DFT results

a-SiO2 with a surface OH coverage of 4.1 per nm², reaction O-[C4H12NSi]* + WF6 → O-WF5* + [C4H12NSi]F at a full inhibitor layer of bis(dimethylamino)dimethylsilane (bound by SiMe2(NMe2)2 + H* → SiC4H12N* + C2H7N; 2.1 per nm²), 1.45 nm² cell, gas at 10 Pa by transition-state theory on rev-vdW-DF2//r2SCAN+rVV10 (remark: not checked against measurements; one patch of a glass that a learned potential made; the slab has a lower form; with estimated vibrations) → lg(k/s⁻¹) for the reaction starting from the adsorbed state, 400 °C -1.7
bare ruthenium(0001), reaction AlCl3 → AlCl2* + Cl* at a full inhibitor layer of aniline (bound by aniline → C6H6N* + ½ H2; 1.9 per nm²), less one molecule per cell,, 1.57 nm² cell, gas at 10 Pa by transition-state theory on optB88-vdW//r2SCAN+rVV10 (remark: not checked against measurements; with estimated vibrations) → lg(k/s⁻¹) for the reaction starting from the adsorbed state, 250 °C 12.1
amorphous Si3N4 film surface with NH2 and NH site densities of 4.3 and 4.3 nm⁻², respectively, reaction N-H* + Hf(OtBu)4 → N-Hf(OtBu)3* + tBuOH (Hf(OtBu)4 = tetrakis(tert-butoxo)hafnium) at a full inhibitor layer of acetylacetone (enol) (bound by Hacac + NH2* → C5H7O2* + NH3; 3.4 per nm²), 1.16 nm² cell, gas at 10 Pa by transition-state theory on rev-vdW-DF2//r2SCAN+rVV10 (remark: not checked against measurements; crowded by its periodic images; from a constrained structure, not a true saddle; its edge-sharing tetrahedra may be unusually reactive; one patch of a glass that a learned potential made; other bonds change too; the slab has a lower form; with estimated vibrations) → lg(k/s⁻¹) for the reaction starting from the adsorbed state, 250 °C -69.2
amorphous Al2O3 with 7.2 OH per nm², reaction O-H* + Mo(PhEt)2 → O-Mo(PhEt)(PhEt·H)* (Mo(PhEt)2 = bis(ethylbenzene)molybdenum) at a full inhibitor layer of bis(dimethylamino)dimethylsilane (bound by SiMe2(NMe2)2 + H* → SiC4H12N* + C2H7N; 1.8 per nm²), 1.11 nm² cell, gas at 10 Pa by transition-state theory on HSE06-D3(BJ)//r2SCAN+rVV10 (remark: not checked against measurements; a spectator ligand has slipped on or left its metal; an unconfirmed saddle; crowded by its periodic images; one patch of a glass that a learned potential made; the slab has a lower form; with estimated vibrations) → lg(k/s⁻¹) for the reaction starting from the adsorbed state, 250 °C -19.4
a-HfO2 with a surface OH coverage of 6.7 per nm², reaction TiCl4 → TiCl3* + Cl*, 1.19 nm² cell, gas at 10 Pa by transition-state theory on ωB97M-V//r2SCAN+rVV10 (remark: r2SCAN+rVV10 missed its lab check on sticking probabilities; a lower path may exist; a proton moves first, over the path's highest saddle; includes a surface proton's move; one patch of a glass that a learned potential made; other bonds change too; the adsorbed molecule has a nearly broken bond) → lg(k/s⁻¹) for the reaction starting from the adsorbed state, 250 °C 6.7
bare molybdenum(110), reaction MoO2Cl2 → MoO2Cl* + Cl* at a full inhibitor layer of ethanethiol (bound by EtSH → C2H5S* + ½ H2; 5.9 per nm²), 1.54 nm² cell, gas at 10 Pa by transition-state theory on rev-vdW-DF2//r2SCAN+rVV10 (remark: not checked against measurements; from a constrained structure, not a true saddle; the adsorbed precursor is ionized, so this holds only at about one per cell; the top may be a constrained point on the way into the layer; with estimated vibrations) → lg(k/s⁻¹) for the reaction starting from the adsorbed state, 400 °C 2.6
amorphous Ta2O5 with 4.7 OH per nm², reaction O-H* + MoO2Cl2 → O-MoOCl2(OH)* at a full inhibitor layer of ethanol (bound by EtOH + OH* → C2H5O* + H2O; 4.7 per nm²), less one molecule per cell,, 1.27 nm² cell, gas at 10 Pa by transition-state theory on ωB97M-V//r2SCAN+rVV10 (remark: not checked against measurements; one patch of a glass that a learned potential made; the slab has a lower form; with estimated vibrations) → lg(k/s⁻¹) for the reaction starting from the adsorbed state, 400 °C 7.3
bare tungsten(110), reaction Ru(EtCp)2 → Ru(EtCp)* + EtCp* (Ru(EtCp)2 = bis(ethylcyclopentadienyl)ruthenium) at a full inhibitor layer of pyridine (bound by pyridine → C5H4N* + ½ H2; 4.7 per nm²), less one molecule per cell,, 1.48 nm² cell, gas at 10 Pa by transition-state theory on optB88-vdW//r2SCAN+rVV10 (remark: not checked against measurements; a spectator ligand has slipped on or left its metal; from a constrained structure, not a true saddle; the inhibitors move aside, over an unknown barrier; the true top may be higher; with estimated vibrations) → lg(k/s⁻¹) for the reaction starting from the adsorbed state, 250 °C -15.2
bare TiN(100), reaction RuCp2 → C10H9Ru* + H* (by C-H scission, on the surface's metal atoms; RuCp2 = bis(cyclopentadienyl)ruthenium) at a full inhibitor layer of pyridine (bound by pyridine → C5H4N* + ½ H2; 4.5 per nm²), 1.78 nm² cell, gas at 10 Pa by transition-state theory on rev-vdW-DF2//r2SCAN+rVV10 (remark: not checked against measurements; from a constrained structure, not a true saddle; other bonds change too; with estimated vibrations) → lg(k/s⁻¹) for the reaction starting from the adsorbed state, 250 °C -31.7